TaSi2 (I4/mmm), (001) surface, ending in Si over Ta by DFT-r2SCAN => surface energy γ 1.94 J/m^2